Computed values

Q: What does HSE06-D3(BJ)//r2SCAN+rVV10 give for the etch step H2O2(g) → H2O (near the surface, with no covalent bond to it) + O (on the site's own Si and its neighbour Si), with the surface's Si-Si parted (the first reaction of H2O2 near the Si-H end group's bond of (*Si)2(*SiH)SiH) on H-terminated Si(100)-(2×1), one H per dimer atom (1.18 nm² cell) (remark: not checked against measurements)?
A: The E_ads before reaction (negative = bound) is -0.27 eV and the reaction energy from the separated reactants to the product is -5.24 eV.